First-principles data

Compound	Symmetry	Case	Theory	Remark	Result
HfN	Fm-3m	La on Hf's site	r2SCAN	-	q_Bader(La) 1.34 e; atomic magnetic moment of lanthanum 0 μB; trace of the relaxation volume tensor 11.2 Å^3; closest La-N contact 2.44 Å
amorphous SiO2 with 4.1 OH/nm²	-	band of the Si-O stretch of OH bonded to Si (mixed with the motion of the slab's own bonds; one mode per cell) at the reacting site after the step O-H* + O-SiCl3* → (O)2SiCl2* + HCl (earlier: SiCl4 binds at O-H and loses Cl as HCl), simulation cell of 1.5 nm²	rev-vdW-DF2	one small patch, and a learned potential made the glass; the product may have lower forms	mean internuclear distance r of the bonds taking part in the stretch 1.613 Å
aqueous [Sn(C6H5O7)(OH)3]²⁻	-	octahedral, singlet, ligand bound by 1 alcohol O and 2 carboxyl O, protonated at carboxyl O; ligand, in any protonation state: citrate	ωB97M-V/SMD//B3LYP-D4 with 12 explicit outer waters	-	Σq_IAO(outer H2O) -0.63 e
Al2Se3 monolayer in the α-In2Se3 structural family	-	uniform ferroelectric switching at fixed lattice constants, starting fourfold metal down, sixfold metal up, s = path length over every atom	r2SCAN+rVV10	not checked against measurements	ΔV at s = 0.28 Å (vacuum above minus vacuum below) -1.94 V; ΔV at s = 0.57 Å (vacuum above minus vacuum below) -1.86 V; ΔV at s = 0.87 Å (vacuum above minus vacuum below) -1.72 V; ΔV at s = 1.18 Å (vacuum above minus vacuum below) -1.48 V; ΔV at s = 1.49 Å (vacuum above minus vacuum below) -1.22 V; ΔV at s = 1.82 Å (vacuum above minus vacuum below) -0.88 V
GaN	-	pair made of arsenic replacing nitrogen and phosphorus replacing nitrogen (AsN–PN), charge +1, spin 1/2, about C1 symmetry, nucleus: Ga with 2 N at 1.87 Å, 1 P at 2.23 Å and 1 As at 2.30 Å, 2.3 Å from the atom with the most spin	HSE06	-	N↑ − N↓ in the atom's Voronoi cell 0.057 electrons; s-orbital spin population in the atom's PAW sphere -0.002 electrons; p contribution to the site's PAW-sphere spin magnetisation 0.038 electrons; d-projected spin magnetization within the atom's PAW sphere 0.014 electrons
hydroxylated m-HfO2(001) slab carrying 7.6 bridging OH groups per square nanometre	-	reaction O-AlEt2* + H2O → O-AlEt(OH)* + C2H6 (co-reactant's ligand exchange; following O-H* + AlEt3 → O-AlEt2* + C2H6; the grafted Al is bonded to two O of the surface), simulation cell of area 1.06 nm²	r2SCAN+rVV10	-	newly formed Al–O bond distance in the final state 1.80 Å
(110) face of GaAs with no preadsorbed species	-	etch step (*As)2(*AsH)GaCl → the surface without it + GaCl(g) (GaCl leaving; once the site has reacted with 1 HCl), in-plane cell area of 1.35 nm²	rev-vdW-DF2//r2SCAN+rVV10	not checked against measurements	net energy change of the reaction ending in isolated products 2.17 eV; energy required to desorb the volatile reaction product 0.92 eV
3C-SiC	F-43m	cobalt replacing silicon (CoSi), spin magnetic moments of 0 and 1 μB in charge states +1 and 0, respectively	HISS + one-dimensional multiphonon theory with HSE06 coupling	from an extrapolated curve; other routes probably dominate; such values missed their lab check badly, and real capture can be far faster	direct MPE electron capture cross section at room temperature (initial charge +1) 4e-22 cm²
monoclinic ZrO2	P2_1/c	gold replacing zirconium (AuZr), spin magnetic moments of 0 and 1 μB in charge states +1 and 0, respectively	HSE06	one charge is never the lowest (negative U); one vibration describes it poorly; such values missed their lab check	effective mode energy in charge state +1, one-dimensional +1/0 configuration coordinate 88 meV; HR factor, q = 0, starting at the q = +1 geometry 82; effective mode energy in charge state 0, one-dimensional +1/0 configuration coordinate 30 meV
orthorhombic TiSi	Pnma	interstitial tin diffusion, b < c < a	RPBE on r2SCAN geometries	not checked against measurements	diffusion barrier along [100] 2.18 eV; 3D migration barrier 2.84 eV; formation energy of the highest transition state for Sn migration, referenced to bulk Sn 7.67 eV; E_int − E_min, with E_int for the true interstitial and E_min for the lowest-energy form, on a host site 2.36 eV; migration barrier for purely interstitial diffusion, without occupying a host lattice site 0.59 eV
β-Si3N4	P63/m	Ge on Si's site next to a vacancy of N, in its lowest form at each charge	HSE06	the supercell may bias an open shell's anisotropy; not checked against measurements	lowest principal value of the force dipole tensor at defect charge q = 0 (positive when it dilates the crystal) -6.2 eV; intermediate eigenvalue of the elastic dipole tensor in charge state 0 (positive for lattice expansion) 1.7 eV; largest eigenvalue of the defect force-dipole tensor at charge 0 (positive when the defect expands the lattice) 9.8 eV
tetragonal Ti2CN	I4_1/amd	interstitial oxygen diffusion, in its stable configuration O displaces N and occupies its site, along [001], where diffusion is fastest, H2O and H2 partial pressures of 1 bar each, dilute limit assumed, compound formation neglected	r2SCAN+rVV10 + harmonic transition-state theory on rescaled r2SCAN geometries and vibrations	not checked against measurements; the lowest interstitial has a host atom off its site, which may take a high barrier to reach; in the undisturbed crystal it would dissolve less, bind to vacancies much more strongly and perhaps move faster; reaching this path from the most stable site may cost more	log10 permeability in atoms/(m·s) at 100 °C -44.1; log10 permeability in atoms/(m·s) at 400 °C -15.6; log10 permeability in atoms/(m·s) at 800 °C -2.2
H-terminated Ge(100)-(2×1) (one H per dimer atom)	-	Al atom (in C2H6Al; bonded to 2 C, and to Ge of the surface) of the adsorbed product of the step Ge-H* + AlMe3 → Ge-AlMe2* + CH4, θ = 0.78 nm⁻²	r2SCAN ΔSCF on r2SCAN+rVV10 geometries	its lab check passed, but had no case like this; its calibration, in a metal, may not carry over; the product may have lower forms	EB(Al 2p3/2) (adsorbate-free surface E_vac = 0, calibrated to one experimental line) 78.02 eV
In-Ga-O in the amorphous phase (In:Ga at. ratio 1:2)	-	O atom (bonded to 1 In and 2 Ga; 3.40 Å from the defect) at an O vacancy (charge +2; the missing O was bonded to 1 In and 2 Ga; nearest metals Ga at 2.0 Å, Ga at 2.1 Å, In at 2.2 Å, Ga at 3.3 Å and Ga at 3.5 Å)	r2SCAN	such values missed their lab check; a learned potential made the glass	NQCC C_Q for ¹⁷O 5.73 MHz; quadrupolar asymmetry parameter ηQ 0.65
alpha-Al2O3	R-3c	Ca on Al's site next to Zr on Al's site, charge -1, spin 1/2, about C3 symmetry, nucleus: Ca with 6 O at 2.09 to 2.29 Å, part of the defect, 2.84 Å from the atom with the most spin	HSE06	the isotropic part lacks core polarization	smallest-magnitude principal value of the ⁴³Ca hyperfine tensor -2.02 MHz; ⁴³Ca hyperfine tensor eigenvalue of intermediate absolute value -2.02 MHz; ⁴³Ca principal hyperfine constant A3 (largest in magnitude) -4.08 MHz
Ga at the bcc-Mo Σ17 (530)[001] symmetric tilt grain boundary	-	A = 0.87 nm² per solute	r2SCAN	only its sign was checked against measurements	solute-induced change in the work of separation per solute atom in the Rice-Wang model, lowest-energy site on either fracture surface (negative = embrittling) -1.32 eV; change in work of separation per unit area (solute at its most stable site on either fracture surface) -0.24 J m⁻²
Rh_i in amorphous Y2Si2O7	-	total charge +2, EF halfway between the band edges, sample mean over cells with the metal at each cell's lowest-energy site	r2SCAN	not checked against measurements; a learned potential made the glass	solution energy referenced to bulk Rh 2.96 eV; solution energy with a gas-phase Rh atom as reference -2.45 eV
polar-face SiO2/4H-SiC interface with a C adatom dangling bond over a second-layer C, backed by three Si	-	0.5 Å into the amorphous SiO2 from interface 1, the Si face, (0001), of 4H-SiC against SiO2, total charge +1, reaction: among the atoms of C-H + H in a bond of the channel, a step that breaks C-H, Si-C and Si-H and forms C-Si and C-H	r2SCAN	one path at one site in one model; a more direct path may be much lower; the same calculation in HSE06 missed its lab check	activation energy of the forward reaction 0.91 eV; reverse activation energy 3.47 eV
*CHCCH → *CHCC + *H on the Al/Ru-terminated RuAl(110) facet	-	-	rev-vdW-DF2	-	stretched C-H bond length in the TS geometry (bond breaking) 1.53 Å; magnitude of the imaginary frequency at the transition state in the rigid-slab approximation 831 cm⁻¹; net adsorbate charge at the transition state from Bader analysis -1.32 e; ZPE correction to the forward barrier -0.14 eV
H grain boundary diffusion along the Σ9 (221)[1-10] symmetric tilt boundary in fcc Cu	-	-	RPBE	the same calculation in r2SCAN missed its lab check	ΔE for moving the solute from its most stable bulk Cu site to the segregation site (negative = downhill) -0.15 eV
h-BN	P63/mmc	C on B's site next to Si on B's site, at the measured lattice, charge +1, spin 1/2, about C1 symmetry, nucleus: N with 2 B at 1.41 to 1.44 Å and 1 Si at 1.68 Å, 1.68 Å from the atom with the most spin	HSE06	-	isotropic part of the nitrogen-14 hyperfine tensor 16.6 MHz; dipolar hyperfine coupling T of ¹⁴N (A∥ = A_iso + 2T) 3.64 MHz; CQ(¹⁴N) -1.36 MHz; electric field gradient asymmetry parameter 0.11; N↑ − N↓ in the atom's Voronoi cell 0.066 electrons; s-orbital spin population in the atom's PAW sphere 0.006 electrons
amorphous Ga2O3	-	O atom (bonded to 3 Ga; 3.26 Å from the defect) at interstitial H (charge +1; as a hydroxyl; nearest metals Ga at 2.4 Å, Ga at 2.5 Å, Ga at 2.7 Å, Ga at 3.0 Å and Ga at 3.5 Å)	LAK on r2SCAN geometries	such values missed their lab check; a learned potential made the glass; includes a lasting rearrangement of the glass	NQCC C_Q for ¹⁷O 4.36 MHz
Si0.5Ge0.5(100)-(2×1):H (one H per dimer atom)	-	etch step (*Ge)2(*SiH)Ge• + NF3(g) → (*Ge)2(*SiH)GeF + NF2(g) (the dangling bond taking F from NF3), in-plane cell area of 1.22 nm²	r2SCAN+rVV10	its k-points omit Γ, so the gap may be too wide; one random arrangement of the alloy	vacuum-aligned lowest unoccupied level of the product slab, free of gaseous products -3.73 eV
monoclinic HfO2(001) film on an amorphous SiO2 substrate	-	Hf atom (bonded to 4 O at 1.94 to 2.23 Å and 1 Hf at 3.23 Å; 1.7 Å from the defect's centre; 1.0 Å into the monoclinic HfO2 from the interface) at an O vacancy (charge 0; 0.8 Å into the monoclinic HfO2 from the interface) in a stack	r2SCAN ΔSCF on HSE06 geometries	atoms' shifts narrowly missed their lab check; one small model of the interface; the frozen core made Hf's shifts 21% too large in test molecules	Hf 4f binding energy shift with respect to the same atom without the defect -0.57 eV